Computed values

## InZn5 (P4/mmm)
GGA-PBEsol results
remark: doubtful
direction-averaged Drude plasma frequency: 10.14 eV
bare in-plane plasma frequency ωp,ab: 10.45 eV
c-axis unscreened plasma energy: 9.491 eV
orientationally averaged ρλ figure of merit: 7.482 10⁻¹⁶ Ω m²
ab-plane ρ × λ: 7.191 10⁻¹⁶ Ω m²
c-axis resistivity–mean free path product: 8.140 10⁻¹⁶ Ω m²

## Hf2O (P-3m1)
vdW-DF2 results
near-Fermi-level density of states (DOS, window half-width ≈ 0.2 eV): 0.239 states/eV per atom
mean Fermi velocity ⟨vF⟩: 6.047 10⁵ m/s

## Al6As5Sb (P-4m2, no. 115), pressurized to 1 GPa
r²SCAN results
minimum optical phonon frequency ω_min at the Γ point (imaginary modes negative): 58.60 cm^-1
average lattice thermal conductivity at 300 K: 49.51 W/(m·K)
basal-plane (⊥ c) lattice thermal conductivity at T = 300 K: 57.90 W/(m·K)
κph ∥ c at 300 K: 32.73 W/(m·K)
average lattice thermal conductivity of the isotopically pure crystal at 300 K: 49.97 W/(m·K)

## Cd4SSe2Te (R3m, no. 160), (10-10)-plane biaxial strain: +1%
HISS results
volume per atom: 29.3 A^3/atom

## In2Al2N3As (Pmm2, no. 25)
LDA results
remark: doubtful: it includes the strain energy of another functional's geometry
E_f: -0.58 eV/atom

## Sc2HfN3 (P-3m1)
PET-OMat-S (machine-learned potential) results
B0: 215 GPa

## Be3Zn2SeTe4 (R3m, no. 160), uniaxially strained by -2.25% along [11-20]
GGA-PBEsol results
c-axis lattice parameter: 49.61 angstrom
crystal density: 5.407 g/cm³
mean nearest-neighbor separation: 2.398 angstrom
d_min(Zn–first shell): 2.449 angstrom
distance from Zn to its farthest first-shell neighbor: 2.620 angstrom
average strain perpendicular to the loading direction: 0.543 %

## SnSi5P6 (Cm)
rVV10 results
theoretical Eg: 0.18 eV